First-principles data

With HSE06 on r2SCAN geometries, we obtain for an O atom (bonded to 3 In and 1 Ga; 3.01 Å from the defect) at an O vacancy (charge 0; the missing O was bonded to 2 In and 2 Ga; nearest metals Ga at 1.7 Å, In at 1.9 Å, Ga at 2.6 Å, In at 2.7 Å and Ga at 3.6 Å) in amorphous In-Ga-Zn-O (In:Ga:Zn = 2:3:1) (remark: such values missed their lab check; a learned potential made the glass) a quadrupole coupling C_Q of ¹⁷O of -3.37 MHz.
With r2SCAN meta-GGA, we obtain for an O atom (bonded to 2 Ga and 1 Zn; 2.73 Å from the defect) at an O vacancy (charge 0; the missing O was bonded to 2 Ga and 1 Zn; nearest metals Ga at 1.4 Å, Zn at 1.9 Å, Ga at 2.0 Å, Ga at 3.3 Å and Ga at 3.4 Å) in amorphous gallium zinc oxide with an atomic Ga:Zn ratio of 1:1 (remark: such values missed their lab check; a learned potential made the glass) a quadrupole coupling C_Q of ¹⁷O of 4.24 MHz and a field-gradient asymmetry η of 0.28.
With HSE06 on r2SCAN geometries, we obtain for an O atom (bonded to 2 In and 2 Ga at 1.90 to 2.54 Å) in amorphous In-Ga-Zn-O (In:Ga:Zn = 3:2:1) (quenched, defect-free, sample ID 7) (remark: such values missed their lab check; a learned potential made the glass) a quadrupole coupling C_Q of ¹⁷O of -2.96 MHz.
Calculations on an O atom (bonded to 3 Ga at 1.84 to 1.96 Å) in amorphous gallium zinc oxide with an atomic Ga:Zn ratio of 5:1 (quenched, defect-free, sample ID 8) with HSE06 on r2SCAN geometries (remark: such values missed their lab check; a learned potential made the glass) yield a quadrupole coupling C_Q of ¹⁷O of 5.07 MHz.
With HSE06 on r2SCAN geometries, we obtain for an O atom (bonded to 1 In and 2 Ga at 1.80 to 2.15 Å) in amorphous indium gallium oxide with an atomic In:Ga ratio of 1:2 (quenched, defect-free, sample ID 6) (remark: such values missed their lab check; a learned potential made the glass) a quadrupole coupling C_Q of ¹⁷O of 5.67 MHz.
With r2SCAN meta-GGA, we obtain for an O atom (neighbours Ga at 1.80 Å (which has 4 O), Ga at 1.82 Å (4 O), In at 2.20 Å (6 O); 2.54 Å from the defect) at an O vacancy (charge +2; the missing O was bonded to 1 In and 2 Ga; nearest metals Ga at 2.6 Å, In at 2.7 Å, In at 2.9 Å, Ga at 2.9 Å and Ga at 3.5 Å) in amorphous In-Ga oxide (In:Ga = 2:1) (remark: such values missed their lab check; a learned potential made the glass; includes a lasting rearrangement of the glass) a quadrupole coupling C_Q of ¹⁷O of 5.28 MHz and a field-gradient asymmetry η of 0.29.
With LAK on r2SCAN geometries, we obtain for an O atom (bonded to 2 Ga and 1 Zn; 3.38 Å from the defect) at an O vacancy holding one H (charge +1; as H on metal; the missing O was bonded to 2 Ga and 1 Zn; nearest metals Ga at 1.7 Å, Zn at 1.8 Å, Ga at 3.0 Å, Zn at 3.3 Å and Ga at 3.5 Å) in amorphous gallium zinc oxide with an atomic Ga:Zn ratio of 2:1 (remark: such values missed their lab check; a learned potential made the glass) a quadrupole coupling C_Q of ¹⁷O of 5.00 MHz.
With HSE06 on r2SCAN geometries, we obtain for an O atom (bonded to 1 In and 3 Zn; to 2 In and 2 Zn without the defect; 2.52 Å from the defect) at an O vacancy (charge +2; the missing O was bonded to 2 In and 2 Zn; nearest metals Zn at 2.0 Å, In at 2.2 Å, Zn at 2.3 Å, In at 2.4 Å and In at 3.6 Å) in amorphous indium zinc oxide with an atomic In:Zn ratio of 2:1 (remark: such values missed their lab check; a learned potential made the glass; includes a lasting rearrangement of the glass; the sign means little, as η is near 1) a quadrupole coupling C_Q of ¹⁷O of 3.62 MHz.
With HSE06 on r2SCAN geometries, we obtain for an O atom (bonded to 1 In and 2 Ga; 3.08 Å from the defect) at an O vacancy (charge +2; the missing O was bonded to 3 Ga; nearest metals Ga at 2.3 Å, Ga at 2.3 Å, Ga at 2.9 Å, Zn at 3.0 Å and Ga at 3.0 Å) in amorphous In-Ga-Zn-O (In:Ga:Zn = 1:4:1) (remark: such values missed their lab check; a learned potential made the glass; includes a lasting rearrangement of the glass) a quadrupole coupling C_Q of ¹⁷O of 6.03 MHz.
With HSE06 on r2SCAN geometries, we obtain for an O atom (bonded to 4 Zn; 3.64 Å from the defect) at interstitial H (charge -1; as a hydroxyl; nearest metals Zn at 2.4 Å, Zn at 2.6 Å, Zn at 2.6 Å, Zn at 2.6 Å and Zn at 2.7 Å) in amorphous Ga-Zn oxide (Ga:Zn = 1:2) (remark: such values missed their lab check; a learned potential made the glass; metals trap two of the electrons, and in HSE06 such forms are almost never as stable as charge +1; includes a lasting rearrangement of the glass) a quadrupole coupling C_Q of ¹⁷O of 1.90 MHz.